{"compound": "amorphous In-Ga oxide (In:Ga = 1:2)", "system": "O atom (bonded to 1 In and 2 Ga at 1.85 to 2.23 Å), defect-free, quenched sample 7", "method": "r²SCAN", "remark": "such values missed their lab check; a learned potential made the glass", "¹⁷O C_Q [MHz]": -5.13, "quadrupole asymmetry parameter η": 0.67}
{"compound": "a-In–Ga–Zn–O with cation ratio In:Ga:Zn = 2:3:1", "system": "O atom (bonded to 1 In, 1 Ga and 2 Zn; 2.62 Å from the defect) at interstitial H (charge +1; as a hydroxyl; nearest metals Ga at 2.5 Å, In at 2.6 Å, Zn at 2.7 Å, In at 2.8 Å and Ga at 2.8 Å)", "method": "r²SCAN", "remark": "such values missed their lab check; a learned potential made the glass", "¹⁷O C_Q [MHz]": 2.01, "quadrupole asymmetry parameter η": 0.15}
{"compound": "amorphous ternary oxide containing indium and gallium in a mole ratio of 2 to 1", "system": "O atom (bonded to 3 In and 1 Ga at 1.89 to 2.46 Å), undefected host, quenched structure no. 4", "method": "HSE06 on r2SCAN geometries", "remark": "such values missed their lab check; a learned potential made the glass", "¹⁷O C_Q [MHz]": 3.08}
{"compound": "amorphous In-Ga-Zn oxide (In:Ga:Zn = 3:2:1)", "system": "O atom (bonded to 2 In and 2 Ga; 3.31 Å from the defect) at interstitial H (charge +1; as a hydroxyl; nearest metals Ga at 2.4 Å, Ga at 2.6 Å, Ga at 2.6 Å, In at 2.6 Å and In at 2.9 Å)", "method": "LAK on r2SCAN geometries", "remark": "such values missed their lab check; a learned potential made the glass", "¹⁷O C_Q [MHz]": 3.38}